First-principles data

Compound	Symmetry	Case	Functional	Remark	Isotropic ¹⁷O hyperfine coupling a [MHz]	Axial ¹⁷O hyperfine coupling b (A∥ = a + 2b) [MHz]
monoclinic hafnium(IV) oxide	P2$_{1}$/c	Te$_\text{O}$ center, charge -1, spin 1/2, on the O site with 3 Hf at a mean 2.08 Å, about C1 symmetry, nucleus: O with 4 Hf at 2.10 to 2.27 Å, 2.1 Å from the atom with the most spin	r2SCAN on HSE06 geometries	in a test radical the isotropic part was over 25% off the all-electron value	-3.45	-6.41